formula; system; method; remark; result
gas-phase reaction AlHMe2 + HF → AlHMeF + CH4; -; PBE0-D3(BJ); -; "imaginary frequency of the transition state (absolute value) 405 cm-1; interatomic distance between fluorine and hydrogen in the transition state, for the bond that breaks 1.029 Å; interatomic distance between aluminum and carbon in the transition state, for the bond that breaks 2.061 Å; length of the incipient C-H bond at the first-order saddle point 1.637 Å; length of the incipient Al-F bond at the first-order saddle point 1.982 Å"
amorphous InGaZnO4; "Zn atom (neighbours O at 1.88, 1.88 and 1.89 Å; nearest metal Zn at 3.07 Å; 2.21 Å from the defect) at an O vacancy (charge +2; the missing O was bonded to 2 In and 2 Zn; nearest metals Zn at 2.2 Å, In at 2.3 Å, In at 2.4 Å, Zn at 2.5 Å and Zn at 3.4 Å)"; LAK on r2SCAN geometries; "such values missed their lab check; a learned potential made the glass"; "electric quadrupole interaction constant C_Q(⁶⁷Zn) 59.3 MHz; quadrupolar asymmetry parameter ηQ 0.18"